DFT results

r2SCAN+SOC run on NiSnSb (space group Pmn2_1), palladium-for-nickel substitution (Pd_Ni), 1 in 8 finished: N(E) within ~0.4 eV of EF = 0.338 states/eV per atom
r²SCAN run on A15 Nb3Sn, copper-for-niobium substitution (Cu_Nb), 1 in 24 finished: N(E) within ~0.4 eV of EF = 0.906 states/eV per atom
v2-sregTM run on CrCu3Se4 (space group P-43m) finished: N(E) within ~0.4 eV of EF = 0.363 states/eV per atom, spin polarization near the Fermi level = 67.51 %, largest atomic spin magnetic moment = 1.459 μB
HSE run on Ni8InSn2 (space group Immm), neutral indium-on-tin antisite defect (In_Sn), 33-atom cell finished: N(E) within ~0.4 eV of EF = 0.550 states/eV per atom
GGA-PBEsol run on Sc3RhAu2 (space group P4/mmm), neutral gold-on-rhodium antisite defect (Au_Rh), 24-atom cell finished: N(E) within ~0.4 eV of EF = 0.743 states/eV per atom
r2SCAN+SOC run on W2RuNi (space group P4/mmm) finished: N(E) within ~0.4 eV of EF = 0.559 states/eV per atom
LDA run on Zr2TaSi2 (space group P4/mbm) (remark: doubtful: the average over energy may be far from the value at the Fermi level itself, and can even change the other way) finished: N(E) within ~0.4 eV of EF = 0.483 states/eV per atom
mBEEF run on Ti2InN (space group R-3m), aluminum-for-indium substitution (Al_In), 1 in 7 finished: N(E) within ~0.4 eV of EF = 0.534 states/eV per atom
LDA run on YPt2Cu (space group P4/mmm), neutral H interstitial, 32-atom cell finished: N(E) within ~0.4 eV of EF = 0.209 states/eV per atom
HSE run on CaAg6In6 (space group C2/m) finished: N(E) within ~0.4 eV of EF = 0.290 states/eV per atom
HSE run on NbPtCu4 (space group F-43m) finished: N(E) within ~0.4 eV of EF = 0.363 states/eV per atom
r²SCAN run on alpha-Fe, substitutional tantalum impurity (Ta_Fe), 6.25% Ta finished: N(E) within ~0.4 eV of EF = 0.697 states/eV per atom, spin polarization near the Fermi level = -30.03 %, M_tot per cell = 35.08 μB, largest atomic spin magnetic moment = 2.705 μB
r²SCAN run on Ti4V3C2N5 (space group P-1), neutral titanium monovacancy (v_Ti) (site 1 of 2), 28-atom cell finished: N(E) within ~0.4 eV of EF = 0.404 states/eV per atom
GGA-PBEsol run on TiTaMoAl (space group P4mm) finished: N(E) within ~0.4 eV of EF = 0.561 states/eV per atom
HISS run on Sc3P2Bi (space group P6_3/mmc), neutral scandium monovacancy (V_Sc) (3-fold site), 36-atom cell finished: N(E) within ~0.4 eV of EF = 0.250 states/eV per atom
r²SCAN run on Cu7Si (space group Fm-3m), germanium-for-silicon substitution (Ge_Si), 1 in 4 finished: N(E) within ~0.4 eV of EF = 0.264 states/eV per atom
rMS-RPBEl run on YHf5N6 (space group C2/m), neutral N interstitial, 36-atom cell finished: N(E) within ~0.4 eV of EF = 0.228 states/eV per atom
LDA run on Mn2AuS4 (space group Fd-3m), Bi substituting for Au, 1 in 4 finished: N(E) within ~0.4 eV of EF = 0.691 states/eV per atom, spin polarization near the Fermi level = -62.25 %, M_tot per cell = 17.97 μB, largest atomic spin magnetic moment = 2.204 μB
r²SCAN run on Ti4ZnGe7 (space group I-4m2), silicon-for-germanium substitution (Si_Ge) (site 3 of 5), 14.3% Si finished: N(E) within ~0.4 eV of EF = 0.370 states/eV per atom
HSEsol run on Sc2Mn3Fe (space group P6_3/mmc) finished: N(E) within ~0.4 eV of EF = 0.739 states/eV per atom, spin polarization near the Fermi level = -65.28 %, largest atomic spin magnetic moment = 2.671 μB
GGA-PBEsol run on BaIr8P4 (space group P-1), sulfur-for-phosphorus substitution (S_P), 1 in 8 finished: N(E) within ~0.4 eV of EF = 0.420 states/eV per atom
r²SCAN run on GaAl2C (space group P6_3/mmc), silicon-for-gallium substitution (Si_Ga), 5.56% Si finished: N(E) within ~0.4 eV of EF = 0.207 states/eV per atom
GGA-PBEsol run on ordered BaAl2Si1.5Ge0.5 (space group P-4m2) finished: N(E) within ~0.4 eV of EF = 0.349 states/eV per atom
r²SCAN run on ordered W0.5Mo0.5Ge0.5Si1.5 (space group Cmcm) finished: N(E) within ~0.4 eV of EF = 0.114 states/eV per atom
rev-vdW-DF2 run on CaYPt4Sn2 (space group P-6m2), gold-for-platinum substitution (Au_Pt) (next to 3 Ca, 4 Pt, 3 Sn and 1 Y), 1 in 16 finished: N(E) within ~0.4 eV of EF = 0.472 states/eV per atom
r²SCAN run on La2Sn5 (space group P2/m) finished: N(E) within ~0.4 eV of EF = 0.458 states/eV per atom
GGA-PBEsol run on Sc4RuRh2Sn (space group R-3m), Zn substituting for Sn, 1 in 4 finished: N(E) within ~0.4 eV of EF = 0.516 states/eV per atom
rev-vdW-DF2 run on WVS2Te2 (space group P-6m2), indium-for-vanadium substitution (In_V), 1 in 4 finished: N(E) within ~0.4 eV of EF = 0.617 states/eV per atom, spin polarization near the Fermi level = 13.58 %, M_tot per cell = 3.177 μB, largest atomic spin magnetic moment = 1.060 μB
r²SCAN run on Sc3As2Te (space group I4/mmm), neutral arsenic monovacancy (V_As), 30-atom cell finished: N(E) within ~0.4 eV of EF = 0.419 states/eV per atom
HSE run on AgAu2InSb2 (space group P-4m2) finished: N(E) within ~0.4 eV of EF = 0.304 states/eV per atom
HSE run on Mn2Ni3Ge (space group R-3m), gallium-for-germanium substitution (Ga_Ge), 1 in 4 finished: N(E) within ~0.4 eV of EF = 0.345 states/eV per atom, spin polarization near the Fermi level = -22.21 %, M_tot per cell = 39.69 μB, largest atomic spin magnetic moment = 4.341 μB
GGA-PBEsol run on famatinite Cu3SbS4, magnesium-for-copper substitution (Mg_Cu) (site 2 of 2), 1 in 12 finished: N(E) within ~0.4 eV of EF = 0.343 states/eV per atom